Computed values

| Compound | Symmetry | Functional | Mean interband ε2 from 800 to 2500 nm |
|---|---|---|---|
| rhombohedral Ta2Be17 | R-3m, rhombohedral | r2SCAN meta-GGA | 32 |
| monoclinic Y4RuPt | C2/c, monoclinic | r2SCAN meta-GGA | 34 |
| monoclinic Ba3In2Ge4 | C2/m, monoclinic | r2SCAN meta-GGA | 11 |
| tetragonal ScHf3Ga12 | P4mm, tetragonal | r2SCAN meta-GGA | 32 |
| orthorhombic Y2Ir | Pnma, orthorhombic | r2SCAN meta-GGA | 28 |
| tetragonal Mo3B2 | P4/mbm, tetragonal | r2SCAN meta-GGA | 61 |
| orthorhombic Ni2GaSi3 | C222_1, orthorhombic | r2SCAN meta-GGA | 26 |